Computed values

According to GGA-PBEsol, H atom adsorption on the (111) surface of platinum (Pt) (space group Fm-3m) (stepped (332) slab, no reconstruction, step type: B (close-packed, triangular microfacet), terrace width: 12.8 Å, coverage: 1 H per 8.3 Å of step, site: step, Pt coordination: 1 edge + 2 foot) has a height relative to the unrelaxed step edge of -0.86 Å, a signed horizontal distance from the ideal, unrelaxed step edge (downhill positive) of 1.38 Å and a minimum H-Pt distance of 1.81 Å.

At the GGA-PBEsol level, Cl atom adsorption on the (0001) surface of ruthenium (Ru) (space group P6$_3$/mmc) ((01-19) vicinal, no reconstruction, terraces averaging 10.5 Å in width separated by alternating A- and B-type steps, coverage of one Cl per 8.1 Å of step, Cl adsorbed in an fcc hollow at the close-packed A-step with a square microfacet, binding to 1 Ru in the edge row and 2 Ru in the terrace) shows a height relative to the unrelaxed step edge of 1.81 Å, a signed horizontal distance from the ideal, unrelaxed step edge (downhill positive) of -1.45 Å and a minimum Cl-Ru distance of 2.42 Å.